Computed values

Compound  Space group  Case  Functional  Remark  Result
spinel CdIn2O4  Fd-3m  -1% uniaxial strain along [001]  DFT (PBEsol)  -  theoretical smallest direct gap 1.035 eV
Re2CoZn intermetallic  P4mm, no. 99  -  PET-OMat-S (machine-learned potential)  -  arithmetic mean of the Voigt and Reuss shear moduli 78.36 GPa; E_Hill 209.4 GPa; elastic stiffness coefficient c11 270.4 GPa; elastic stiffness coefficient c12 176.7 GPa; elastic stiffness coefficient c13 194.4 GPa; elastic stiffness coefficient c33 243.8 GPa
RbMgN3O6  R3, no. 146  -  DFT (PBEsol)  without LO-TO splitting  highest phonon wavenumber at q = 0 (without LO–TO splitting) 1386 1/cm
TiRh5  Cmmm  at 10 GPa  DFT (r2SCAN)  -  longest center-to-vertex distance in the Ti coordination polyhedron 2.674 angstrom; volumetric strain -3.484 %
zirconium titanium tin sulfide (ZrTi2SnS8)  P2/m, no. 10  under biaxial strain of +1.5% in the (001) plane, other dimensions fixed  r2SCAN+D3(BJ)  -  wavenumber of the lowest-lying optical phonon at the Brillouin zone centre (negative if imaginary) -94.54 1/cm
Zn2GeSiSb4  I-4, no. 82  -  DFT (LDA)  -  maximum zone-centre vibrational frequency of the computational cell 336.1 1/cm
rubidium sodium cadmium selenide (RbNaCdSe2)  I-4m2, no. 119  -  DFT (r2SCAN)  -  hole eff. mass (directional harmonic avg.) 0.619 m_0
scandium aluminum nitride (ScAl5N6)  P3m1, no. 156  -1.5% equibiaxial strain in (0001)  DFT (r2SCAN)  -  a 3.115 angstrom; lattice parameter c 15.43 angstrom; mass per unit volume 3.381 g/cm3; mean NN distance 1.899 angstrom; smallest first-neighbour distance of aluminum 1.879 angstrom; longest center-to-vertex distance in the Al coordination polyhedron 1.897 angstrom
copper cobalt sulfide (CuCoS2)  P21/m, no. 11  -  DFT (r2SCAN)  doubtful  electron band mass 0.50 m_0
MoNi4  I4/m  -  SevenNet-0 (machine-learned potential)  without LO-TO splitting  highest phonon wavenumber at q = 0 (without LO–TO splitting) 247 1/cm
In2GaAl2P3Sb2  Cm, no. 8  -  DFT (r2SCAN)  -  hole eff. mass (directional harmonic avg.) 0.286 m_0; maximum zone-centre vibrational frequency of the computational cell 415.4 1/cm; ΔH_mix relative to Ga3Al2P3Sb2 (Imm2) and In3Al2P3Sb2 (Imm2) -2.416 meV/atom
TaCo2Al intermetallic  P4/mmm, no. 123  -  DFT (PBEsol)  -  elastic Debye temperature θD 433.1 K